Computed values

a free pair of neutral carbon and iodine atoms (lowest electronic state found, relative to the separate atoms) was studied in scalar-relativistic MP2 (remark: not checked against measurements), where its potential energy of interaction with the atoms 1.8 Å apart equals -2.423 eV and its potential energy of interaction with the atoms 2 Å apart equals -2.888 eV.
Within scalar-relativistic ωB97M-V, a free pair of neutral copper and xenon atoms (lowest electronic state found, relative to the separate atoms) (remark: not checked against measurements) is found to have a potential energy of interaction with the atoms 2.2 Å apart of 0.803 eV, a potential energy of interaction with the atoms 2.4 Å apart of 0.301 eV and a potential energy of interaction with the atoms 2.6 Å apart of 0.103 eV.
a free pair of neutral magnesium and zirconium atoms (lowest electronic state found, relative to the separate atoms) was studied in scalar-relativistic LDA (remark: not checked against measurements), where its potential energy of interaction with the atoms 1.8 Å apart equals 4.577 eV, its potential energy of interaction with the atoms 2 Å apart equals 1.930 eV, its potential energy of interaction with the atoms 2.2 Å apart equals 0.392 eV, its potential energy of interaction with the atoms 2.4 Å apart equals -0.422 eV and its potential energy of interaction with the atoms 2.6 Å apart equals -0.802 eV.
Within scalar-relativistic PBE0, a free pair of neutral neon and yttrium atoms (lowest electronic state found, relative to the separate atoms) (remark: not checked against measurements) is found to have a potential energy of interaction with the atoms 0.5 Å apart of 817.0 eV, a potential energy of interaction with the atoms 0.6 Å apart of 471.2 eV, a potential energy of interaction with the atoms 0.7 Å apart of 272.5 eV, a potential energy of interaction with the atoms 0.8 Å apart of 163.2 eV, a potential energy of interaction with the atoms 0.9 Å apart of 102.8 eV and a potential energy of interaction with the atoms 1 Å apart of 67.56 eV.
a free pair of neutral scandium and thallium atoms (lowest electronic state found, relative to the separate atoms) was studied in scalar-relativistic r2SCAN (remark: not checked against measurements), where its potential energy of interaction with the atoms 0.3 Å apart equals 9612.2 eV, its potential energy of interaction with the atoms 0.35 Å apart equals 6454.2 eV, its potential energy of interaction with the atoms 0.4 Å apart equals 4440.0 eV, its potential energy of interaction with the atoms 0.45 Å apart equals 3139.1 eV, its potential energy of interaction with the atoms 0.5 Å apart equals 2286.0 eV and its potential energy of interaction with the atoms 0.6 Å apart equals 1289.9 eV.
an isolated pair of neutral Mo and Pb atoms (lowest electronic state found, relative to the separate atoms) was studied in scalar-relativistic r2SCAN (remark: not checked against measurements; lacks spin-orbit coupling, which matters here), where its potential energy of interaction with the atoms 1.8 Å apart equals 10.40 eV, its potential energy of interaction with the atoms 2 Å apart equals 3.344 eV, its potential energy of interaction with the atoms 2.2 Å apart equals 0.362 eV, its potential energy of interaction with the atoms 2.4 Å apart equals -0.753 eV and its potential energy of interaction with the atoms 2.6 Å apart equals -1.242 eV.
Within scalar-relativistic MP2, an isolated pair of neutral Ne and Nb atoms (lowest electronic state found, relative to the separate atoms) (remark: not checked against measurements) is found to have a potential energy of interaction with the atoms 1.3 Å apart of 20.00 eV, a potential energy of interaction with the atoms 1.4 Å apart of 13.04 eV, a potential energy of interaction with the atoms 1.5 Å apart of 8.560 eV, a potential energy of interaction with the atoms 1.6 Å apart of 5.457 eV, a potential energy of interaction with the atoms 1.8 Å apart of 2.128 eV and a potential energy of interaction with the atoms 2 Å apart of 0.834 eV.
Within scalar-relativistic Hartree-Fock, a free pair of neutral tantalum and rhenium atoms (lowest electronic state found, relative to the separate atoms) (remark: not checked against measurements; lacks spin-orbit coupling, which matters here) is found to have a potential energy of interaction with the atoms 1.1 Å apart of 161.1 eV, a potential energy of interaction with the atoms 1.2 Å apart of 97.38 eV, a potential energy of interaction with the atoms 1.3 Å apart of 58.68 eV, a potential energy of interaction with the atoms 1.4 Å apart of 35.12 eV, a potential energy of interaction with the atoms 1.5 Å apart of 21.01 eV and a potential energy of interaction with the atoms 1.6 Å apart of 12.78 eV.